Computed values

At the GGA-PBEsol level, GaInSb2 at a strain of −1.7% shows an energy above the binaries of 15.6 meV per atom.
According to GGA-PBEsol, 10 µm of 3C-AlGa3N4, doped to 1e16 cm⁻³ has an energy above the binaries of 11.9 meV per atom.